## BaPt4Si4 [I4/m]
MACE-MPA-0 (machine-learned potential) results
volume: 18.9 Å³/atom